With r²SCAN, we obtain for Sr2GaTaO6 (I4/m) a magnitude of CQ(Ga) of 1.53 MHz, a Ga NQR frequency ν_NQR (highest line) of 0.766 MHz, a Ta-site Vzz of 0.87 ×10²¹ V/m², an electric field gradient asymmetry η at the tantalum nucleus of 0.00, a magnitude of CQ(Ta) of 66.5 MHz and a Ta NQR frequency ν_NQR (highest line) of 14.3 MHz.

Calculations on Hf2TiIrAu2Al3 (Amm2) with r²SCAN yield a magnitude of CQ(Ti) of 12.3 MHz and a Ti NQR frequency ν_NQR (highest line) of 2.55 MHz.

With r²SCAN, we obtain for Ni4CaP3 (P4/mmm) a magnitude of CQ(Ni) of 10.1 MHz and a Ni NQR frequency ν_NQR (highest line) of 5.60 MHz.

Calculations on LiSrIn2Br5 (Cmc21) with r2SCAN+rVV10 yield a magnitude of CQ(Sr) of 16.7 MHz and a Sr NQR frequency ν_NQR (highest line) of 2.76 MHz.

Calculations on copper disulfide (R-3m) with r²SCAN yield a magnitude of CQ(S) of 30.1 MHz and a S NQR frequency ν_NQR (highest line) of 15.0 MHz.

With r2SCAN+rVV10, we obtain for HfGa2BaCl8 (P2/m) a magnitude of CQ(Ga) of 15.2 MHz, a Ga NQR frequency ν_NQR (highest line) of 8.00 MHz, a Hf-site Vzz of -17.3 ×10²¹ V/m², an electric field gradient asymmetry η at the hafnium nucleus of 0.30, a magnitude of CQ(Hf) of 1410 MHz and a Hf NQR frequency ν_NQR (highest line) of 299 MHz.

Calculations on MgCoRh2N (P4/mmm) with r²SCAN yield a magnitude of CQ(Co) of 40.3 MHz, a Co NQR frequency ν_NQR (highest line) of 8.49 MHz, a Rh-site Vzz of 4.54 ×10²¹ V/m², an electric field gradient asymmetry η at the rhodium nucleus of 0.23, a N-site Vzz of -1.87 ×10²¹ V/m² and an electric field gradient asymmetry η at the nitrogen nucleus of 0.28.

Calculations on Be2CeBa2As4 (C2/m) with r2SCAN+rVV10 yield a magnitude of CQ(Be) of 0.095 MHz and a Be NQR frequency ν_NQR (highest line) of 0.054 MHz.

Calculations on MnKP (P4/nmm) with r²SCAN yield a magnitude of CQ(Mn) of 22.6 MHz, a Mn NQR frequency ν_NQR (highest line) of 6.79 MHz, a P-site Vzz of -0.07 ×10²¹ V/m² and an electric field gradient asymmetry η at the phosphorus nucleus of 0.00.

Calculations on ThScZn2Ga2 (P-3m1) with r²SCAN yield a magnitude of CQ(Sc) of 9.36 MHz, a Sc NQR frequency ν_NQR (highest line) of 2.00 MHz, a Zn-site Vzz of 4.59 ×10²¹ V/m², an electric field gradient asymmetry η at the zinc nucleus of 0.00, a magnitude of CQ(Zn) of 13.6 MHz and a Zn NQR frequency ν_NQR (highest line) of 4.07 MHz.

Calculations on SrAl2Ge2 (P-3m1) with r²SCAN yield a magnitude of CQ(Al) of 0.571 MHz, an Al NQR frequency ν_NQR (highest line) of 0.171 MHz, a Ge-site Vzz of -0.44 ×10²¹ V/m², an electric field gradient asymmetry η at the germanium nucleus of 0.00, a magnitude of CQ(Ge) of 2.10 MHz and a Ge NQR frequency ν_NQR (highest line) of 0.350 MHz.

With r2SCAN+rVV10, we obtain for RbLiCaI4 (P21/m) a magnitude of CQ(Li) of 0.022 MHz, a Li NQR frequency ν_NQR (highest line) of 0.012 MHz, a Ca-site Vzz of -1.85 ×10²¹ V/m², an electric field gradient asymmetry η at the calcium nucleus of 0.87, a magnitude of CQ(Ca) of 1.82 MHz and a Ca NQR frequency ν_NQR (highest line) of 0.359 MHz.

With r2SCAN+rVV10, we obtain for RbGeH (P21/m) a magnitude of CQ(Ge) of 38.7 MHz, a Ge NQR frequency ν_NQR (highest line) of 6.42 MHz, a H-site Vzz of 1.02 ×10²¹ V/m², an electric field gradient asymmetry η at the hydrogen nucleus of 0.03, a magnitude of CQ(H) of 0.071 MHz and a H NQR frequency ν_NQR (highest line) of 0.053 MHz.

With r²SCAN, we obtain for InBiSr2O6 (Pn-3) a magnitude of CQ(In) of 9.15 MHz, an In NQR frequency ν_NQR (highest line) of 1.52 MHz, an O-site Vzz of 10.9 ×10²¹ V/m², an electric field gradient asymmetry η at the oxygen nucleus of 0.05, a magnitude of CQ(O) of 6.72 MHz and an O NQR frequency ν_NQR (highest line) of 2.02 MHz.

Calculations on Mn3GeN (I4/mcm) with r²SCAN yield a magnitude of CQ(N) of 0.118 MHz and a N NQR frequency ν_NQR (highest line) of 0.088 MHz.

Calculations on CrNi2K2Se4 (C2/m) with r²SCAN yield a magnitude of CQ(Ni) of 13.4 MHz, a Ni NQR frequency ν_NQR (highest line) of 7.25 MHz, a Cr-site Vzz of 1.99 ×10²¹ V/m², an electric field gradient asymmetry η at the chromium nucleus of 0.27, a magnitude of CQ(Cr) of 7.21 MHz and a Cr NQR frequency ν_NQR (highest line) of 3.65 MHz.

With r2SCAN+U, we obtain for TiMnLiF6 (P321) a magnitude of CQ(Ti) of 50.2 MHz and a Ti NQR frequency ν_NQR (highest line) of 10.7 MHz.

Calculations on UHSBr (R3m) with r2SCAN+rVV10 yield a magnitude of CQ(S) of 1.09 MHz, a S NQR frequency ν_NQR (highest line) of 0.545 MHz, a Br-site Vzz of 1.08 ×10²¹ V/m², an electric field gradient asymmetry η at the bromine nucleus of 0.00, a magnitude of CQ(Br) of 8.05 MHz and a Br NQR frequency ν_NQR (highest line) of 4.02 MHz.

Calculations on KAl2(PO4)2F·4H2O (Pba2) with r2SCAN+rVV10 yield a magnitude of CQ(Al) of 1.89 MHz, an Al NQR frequency ν_NQR (highest line) of 0.532 MHz, a P-site Vzz of -0.73 ×10²¹ V/m², an electric field gradient asymmetry η at the phosphorus nucleus of 0.33, a F-site Vzz of 8.75 ×10²¹ V/m² and an electric field gradient asymmetry η at the fluorine nucleus of 0.28.

Calculations on CrHf3Se8 (R-3m) with r2SCAN+rVV10 yield a magnitude of CQ(Hf) of 437 MHz and a Hf NQR frequency ν_NQR (highest line) of 88.1 MHz.

Calculations on Zn3ZrHf2 (P4/mmm) with r²SCAN yield a magnitude of CQ(Zr) of 2.52 MHz and a Zr NQR frequency ν_NQR (highest line) of 0.756 MHz.

With r²SCAN, we obtain for AlZrSc2O (P4/mmm) a magnitude of CQ(Zr) of 3.58 MHz, a Zr NQR frequency ν_NQR (highest line) of 1.07 MHz, an Al-site Vzz of 0.77 ×10²¹ V/m², an electric field gradient asymmetry η at the aluminum nucleus of 0.00, a magnitude of CQ(Al) of 2.72 MHz and an Al NQR frequency ν_NQR (highest line) of 0.815 MHz.

With r²SCAN, we obtain for Ru3Hf2Sc (P4/mmm) a magnitude of CQ(Hf) of 78.0 MHz and a Hf NQR frequency ν_NQR (highest line) of 16.7 MHz.

Calculations on VCr2MnTe6 (R3) with r2SCAN+rVV10 yield a magnitude of CQ(V) of 1.10 MHz and a V NQR frequency ν_NQR (highest line) of 0.236 MHz.

With r2SCAN+U, we obtain for MnCu3Cs2F12 (R-3m) a magnitude of CQ(Cu) of 116 MHz, a Cu NQR frequency ν_NQR (highest line) of 58.2 MHz, a Mn-site Vzz of 0.21 ×10²¹ V/m², an electric field gradient asymmetry η at the manganese nucleus of 0.11, a magnitude of CQ(Mn) of 1.66 MHz and a Mn NQR frequency ν_NQR (highest line) of 0.497 MHz.

Calculations on Pt4NiLa2As3 (P-4m2) with r²SCAN yield a magnitude of CQ(Ni) of 9.37 MHz and a Ni NQR frequency ν_NQR (highest line) of 4.68 MHz.

Calculations on ScMnNa2S4 (P2/m) with r²SCAN yield a magnitude of CQ(Sc) of 7.37 MHz and a Sc NQR frequency ν_NQR (highest line) of 1.58 MHz.

Calculations on BiPdLa (P63mc) with r2SCAN+rVV10 yield a magnitude of CQ(Pd) of 61.7 MHz, a Pd NQR frequency ν_NQR (highest line) of 18.5 MHz, a Bi-site Vzz of 3.31 ×10²¹ V/m², an electric field gradient asymmetry η at the bismuth nucleus of 0.00, a magnitude of CQ(Bi) of 33.7 MHz and a Bi NQR frequency ν_NQR (highest line) of 5.62 MHz.

Calculations on Nb2Lu2O7 (Fd-3m) with r²SCAN yield a magnitude of CQ(Nb) of 32.7 MHz and a Nb NQR frequency ν_NQR (highest line) of 5.28 MHz.

With r2SCAN+rVV10, we obtain for C3H18N3Na3O9S3 (R-3) a magnitude of CQ(S) of 33.9 MHz and a S NQR frequency ν_NQR (highest line) of 18.3 MHz.

Calculations on NbTiZrHf (P4mm) with r²SCAN yield a magnitude of CQ(Zr) of 22.0 MHz, a Zr NQR frequency ν_NQR (highest line) of 6.59 MHz, a Ti-site Vzz of 2.87 ×10²¹ V/m², an electric field gradient asymmetry η at the titanium nucleus of 0.00, a magnitude of CQ(Ti) of 17.1 MHz and a Ti NQR frequency ν_NQR (highest line) of 3.67 MHz.

Calculations on CuRuNi2 (P4/mmm) with r²SCAN yield a magnitude of CQ(Ru) of 14.4 MHz, a Ru NQR frequency ν_NQR (highest line) of 4.33 MHz, a Cu-site Vzz of 0.71 ×10²¹ V/m², an electric field gradient asymmetry η at the copper nucleus of 0.00, a magnitude of CQ(Cu) of 3.76 MHz and a Cu NQR frequency ν_NQR (highest line) of 1.88 MHz.